{"compound": "4-methylamino-3-penten-2-one adsorbed on hydroxylated α-Al2O3(0001), with 15.3 bridging OH per nm²", "system": "molecular adsorption, coverage 0.73 nm⁻²", "method": "r2SCAN+rVV10", "E_def(surface) [eV]": 0.06, "adsorbate distortion energy [eV]": 0.04, "interaction term of the adsorption energy, with adsorbate and surface in their deformed geometries [eV]": -1.09, "nonlocal dispersion component of E_ads [eV]": -0.48}
{"compound": "InGaZnO4 (amorphous, low density, 5.24 g/cm³)", "system": "O atom (bonded to 2 In and 1 Ga; 3.81 Å from the defect) at an O vacancy holding one H (charge +1; as H on metal; the missing O was bonded to 1 In, 1 Ga and 1 Zn; nearest metals Ga at 1.5 Å, Zn at 2.4 Å, In at 3.3 Å, Zn at 3.4 Å and Zn at 3.4 Å)", "method": "DFT (r2SCAN)", "remark": "not checked against measurements; a learned potential made the glass; without the cell's charged background, about 0.2 eV higher per unit of positive charge; with the core hole its sign may differ", "initial-state chemical shift of the O 1s binding energy from its mean in the defect-free film [eV]": -0.25, "O 1s binding energy shift in the initial-state approximation, relative to the same atom without the defect [eV]": -0.20}
{"compound": "isolated Mo adatom on Ta(110) with 25% Si in the top layer", "method": "DFT-PBEsol", "remark": "the same calculation in r2SCAN+rVV10 missed its lab check on metal adatoms; the added element's arrangement is assumed", "adsorption energy relative to the free atom (negative = bound) [eV]": -6.290}
{"compound": "bond scission of adsorbed CH2CHCHCO that gives CHCHCHCO* and H* on rhodium (111)", "method": "optB88-vdW//rev-vdW-DF2", "remark": "not checked against measurements", "reaction energy for separately adsorbed reactants and products [eV]": 0.18}
{"compound": "the gas-phase reaction TiHI3 → TiI2 + HI", "method": "ωB97M-V//PBE0-D3(BJ)", "remark": "not checked against measurements; unsure, as CCSD(T) disagrees", "reaction enthalpy at 298 K [kJ mol⁻¹]": 156.4, "free energy change ΔG for the reaction at 298 K, 1 bar [kJ mol⁻¹]": 111, "free energy change ΔG for the reaction at 500 K, 1 bar [kJ mol⁻¹]": 80, "free energy change ΔG for the reaction at 700 K, 1 bar [kJ mol⁻¹]": 49}
{"compound": "amorphous InGaZnO_x (In/Ga/Zn molar ratio 4/2/3)", "system": "O atom (of a hydroxyl; neighbours Zn at 1.98 Å (which has 5 O), In at 2.23 Å (5 O), In at 2.38 Å (6 O); H at 0.973 Å; 0.97 Å from the defect) at interstitial H (charge -1; as a hydroxyl; nearest metals Zn at 2.4 Å, In at 2.6 Å, In at 2.6 Å, In at 3.0 Å and In at 3.0 Å)", "method": "r2SCAN ΔSCF", "remark": "a learned potential made the glass; it may ionize in a larger cell; metals trap two of the electrons, and in HSE06 such forms are almost never as stable as charge +1; includes a lasting rearrangement of the glass; without the cell's charged background, about 0.2 eV higher per unit of positive charge", "ΔBE(O 1s) relative to the O mean in the defect-free film [eV]": 1.25}
{"compound": "the reaction Sc(MeCp)3(g) + 3 Al(CH3)3(g) → Al3Sc(s) + 3 cyclo[C(CH2)CHCHCHCH](g) + 9/2 C2H4(g) + 6 H2(g)", "method": "RPBE//rev-vdW-DF2", "remark": "this method missed its lab check, putting depositions too far uphill", "reaction energy (electronic) [eV]": 8.92, "Gibbs reaction energy at 200 °C, all gases at 1 bar each [eV]": 2.54, "Gibbs reaction energy at 300 °C, all gases at 1 bar each [eV]": 1.46, "Gibbs reaction energy at 400 °C, all gases at 1 bar each [eV]": 0.39}
{"compound": "perovskite BaTiO3 with 6 Ca for Ba in 8 formula units", "system": "one quasi-random cell, stress-free, space group P42mc, pseudocubic axes a ≤ b ≤ c", "method": "DFT-PBEsol", "remark": "the same calculation in PBEsol on the r2SCAN+rVV10 structure missed its lab check", "ε∞,aa": 6.10, "ε^∞_bb": 6.10, "ε∞ along c": 5.59}